Computed values

HSE06 run on RbAgF2 (No. 166), (11-20) surface, 12.3 Å film (remark: doubtful: it includes the strain energy of another functional's geometry) finished: specific surface energy = 0.17 J/m²
WC run on TaCo4Al5 (No. 123), (110) surface, 8.0 Å film (remark: doubtful: it includes the strain energy of another functional's geometry) finished: specific surface energy = 2.44 J/m²
MACE-MPA-0 (machine-learned potential) run on LaCoBN (P4/nmm), (100) surface, 9.2 Å film finished: specific surface energy = 1.73 J/m²
PBEsol run on CoAu2AgIn (No. 156), (11-20) surface, 8.7 Å film (remark: doubtful: the cells may differ in a second way, such as a distortion that only some of them made, so their differences needn't come from the stated change) finished: specific surface energy = 1.10 J/m²
HSE06 run on delafossite ScCuO2 (No. 166), (11-20) surface, 6.4 Å film finished: specific surface energy = 1.04 J/m²
PET-OMAD-S (machine-learned potential) run on SrMoO4 (No. 14), (001) surface, 10.5 Å film finished: specific surface energy = 0.31 J/m²
HSE06 run on Fe3CoPt4 (No. 123), (110) surface, 9.5 Å film (remark: doubtful: it includes the strain energy of another functional's geometry) finished: specific surface energy = 1.95 J/m²
HISS run on TaRuCo2 (No. 139), (100) surface, 5.5 Å film (remark: doubtful: it includes the strain energy of another functional's geometry) finished: specific surface energy = 3.54 J/m²
HSE03 run on Ir7Rh3 (No. 12), (010) surface, 3.8 Å film (remark: doubtful: it includes the strain energy of another functional's geometry) finished: specific surface energy = 3.08 J/m²
LDA run on Pd3NiCu2 (No. 123), (110) surface, 8.3 Å film (remark: doubtful: it includes the strain energy of another functional's geometry) finished: specific surface energy = 2.00 J/m²
PBEsol run on IrAl6Si2 (No. 189), (10-10) surface, 5.8 Å film finished: specific surface energy = 1.10 J/m²
PET-OMAD-S (machine-learned potential) run on Cs2CaCd2S4 (No. 12), (010) surface, 4.2 Å film finished: specific surface energy = 0.46 J/m²
PET-OMat-S (machine-learned potential) run on BaCu8P4 (No. 2), (100) surface, 15.1 Å film finished: specific surface energy = 0.90 J/m²
BEEF-vdW run on Ti2Sn (Cmcm), (001) surface, 6.6 Å film (remark: doubtful: it includes the strain energy of another functional's geometry) finished: specific surface energy = 1.64 J/m²
HSE06 run on Ti3Pd4In2 (No. 164), (10-10) surface, 15.4 Å film (remark: doubtful: it includes the strain energy of another functional's geometry) finished: specific surface energy = 1.55 J/m²
N12 run on Mg3Au2Zn4 (No. 12), (010) surface, 8.5 Å film (remark: doubtful: it includes the strain energy of another functional's geometry) finished: specific surface energy = 1.04 J/m²
PET-OMAD-S (machine-learned potential) run on ordered Ga0.7Al0.3 (No. 12), (110) surface, 7.7 Å film finished: specific surface energy = 0.60 J/m²
r2SCAN run on LaSc2Rh9 (C2/m), (100) surface, 4.2 Å film (remark: doubtful: it includes the strain energy of another functional's geometry) finished: specific surface energy = 2.00 J/m²
r2SCAN run on RbKMgH4 (No. 107), (100) surface, 8.1 Å film finished: specific surface energy = 0.36 J/m²
EAM (force field) run on Pt2NiCu3 (No. 141), (001) surface, 22.0 Å film finished: specific surface energy = 2.55 J/m²
MACE-MPA-0 (machine-learned potential) run on Y2IrNi (Fm-3m), (110) surface, 4.8 Å film finished: specific surface energy = 0.95 J/m²
vdW-DF3-opt2 run on Ba2Pd6GaAs (No. 166), (11-20) surface, 9.9 Å film (remark: doubtful: it includes the strain energy of another functional's geometry) finished: specific surface energy = 1.06 J/m²
HSE06 run on Y3Sc2 (No. 15), (001) surface, 8.3 Å film (remark: doubtful: it includes the strain energy of another functional's geometry) finished: specific surface energy = 1.26 J/m²
r²SCAN+SOC run on Sc4N2Se3 (No. 12), (010) surface, 5.5 Å film (remark: doubtful: it includes the strain energy of another functional's geometry) finished: specific surface energy = 1.25 J/m²
r2SCAN run on Na5H4F (No. 12), (110) surface, 9.5 Å film finished: specific surface energy = 0.65 J/m²
r2SCAN run on BaAgGa3 (No. 107), (100) surface, 9.0 Å film finished: specific surface energy = 0.75 J/m²
HSE06 run on Ca2RhIn3 (No. 194), (10-10) surface, 15.3 Å film (remark: doubtful: it includes the strain energy of another functional's geometry) finished: specific surface energy = 0.74 J/m²
PBEsol run on NbRu3Ge2 (No. 123), (110) surface, 4.2 Å film finished: specific surface energy = 1.89 J/m²
PBEsol run on CaAg2GaS4 (No. 121), (100) surface, 13.6 Å film finished: specific surface energy = 0.42 J/m²
r²SCAN+SOC run on BaMg2Si2 (No. 139), (100) surface, 11.5 Å film finished: specific surface energy = 0.97 J/m²
PET-MAD-S 1.6 (machine-learned potential) run on HgZn2SSe2 (No. 8), (010) surface, 8.0 Å film finished: specific surface energy = 0.34 J/m²
LDA run on Fe2Ir (No. 12), (001) surface, 17.5 Å film (remark: doubtful: it includes the strain energy of another functional's geometry) finished: specific surface energy = 3.17 J/m²